At the rev-vdW-DF2 level, adsorbed CH3C(CH3)N on Mo(321) shows a shortest bond from adsorbate C to surface Mo of 2.34 Å, a shortest bond from adsorbate N to surface Mo of 2.06 Å, a C-C bond length within the adsorbate of 1.51 Å and a C-N bond length within the adsorbate of 1.38 Å.